vdW-DF2 predicts that C5 Cr1 Mo1 Si3 (No. 160) has a magnetic moment per atom of 0.20 μB/atom. PBEsol+SOC gives CrCu2ZnN (P4/mmm) (-4.5% biaxial strain in the (001) plane) a magnetic moment per atom of 0.23 μB/atom. optB88-vdW predicts that Cs4 Ir1 S4 (No. 12) (remark: not the ground state) has a magnetic moment per atom of 0.34 μB/atom. LDA gives Cl1 I3 Mo1 (No. 186) (cell parameters taken from HfClI<sub>3</sub>) a magnetic moment per atom of 0.40 μB/atom. r2SCAN gives Co2 Ge2 Pd1 Pt1 (No. 38) (3 GPa) a magnetic moment per atom of 0.00 μB/atom. HLE17 gives LuFe2CoC (P4/mmm) (on the lattice of ScFe2CoC) (remark: doubtful: the cells may be in different spin or electronic states, so their differences needn't come from the stated change) a magnetic moment per atom of 0.55 μB/atom. PBEsol predicts that half-Heusler NiMnSb (F-43m) (+2.25% biaxial strain in the (001) plane, other dimensions held) has a magnetic moment per atom of 1.33 μB/atom. Experiment gives unstrained NiMnSb (C1_b half-Heusler, F-43m) a saturation moment per atom of 1.33 μB. r2SCAN gives GaCoF6 (R-3) (-0.75% uniaxial strain along [0001]) a magnetic moment per atom of 0.50 μB/atom. PBEsol gives Mn3 Ni1 Pt4 (No. 65) a magnetic moment per atom of 0.00 μB/atom. LDA gives TiVO4 (Pmc21) a magnetic moment per atom of 0.17 μB/atom. r2SCAN gives Co3 Fe7 Ni3 Pd1 (No. 99) (applied [001]–[100] shear of +1.8%) a magnetic moment per atom of 1.96 μB/atom. LC-ωPBE gives Cu1 H4 I2 O4 Pb2 (No. 99) a magnetic moment per atom of 0.08 μB/atom. LDA gives Co1 Ni1 (No. 51) (20 GPa) a magnetic moment per atom of 1.11 μB/atom. In experiments on Co1 Ni1 (Fm-3m) at ambient pressure, the saturation moment per atom is 1.2 μB (extrapolated to 0 K and infinite field, magnetic induction). GAM predicts that Na2Fe2OSe2 (I4/mmm) (spins up-up-down-down) has a magnetic moment per atom of 0.00 μB/atom. r2SCAN gives Cu4MnTe4 (I-42m) a magnetic moment per atom of 0.41 μB/atom. HISS predicts that SnReS4 (C2/m) has a magnetic moment per atom of 0.50 μB/atom. TASK predicts that monoclinic TbHO<sub>2</sub> has a magnetic moment per atom of 1.50 μB/atom. LDA+SOC predicts that FeCo4Pt (P6/mmm) has a magnetic moment per atom of 1.58 μB/atom. r2SCAN+rVV10 predicts that Au2 Cr1 (No. 139) (+2.4% strain along the [001] axis, no transverse cell relaxation) has a magnetic moment per atom of 0.00 μB/atom. r2SCAN predicts that Cu1 F6 Ni1 Rb2 (No. 225) has a magnetic moment per atom of 0.21 μB/atom. r2SCAN predicts that Ni7 Pt1 (No. 187) has a magnetic moment per atom of 0.67 μB/atom. PBEsol predicts that Ag1 Ca2 Ce1 S4 (No. 10) has a magnetic moment per atom of 0.12 μB/atom. PBEsol predicts that Al1 C3 Ti5 V1 (No. 160) (+1% strain along the [0001] axis, no transverse cell relaxation) has a magnetic moment per atom of 0.04 μB/atom. HSE06 gives Ag14 Co1 Ni1 (No. 65) a magnetic moment per atom of 0.11 μB/atom.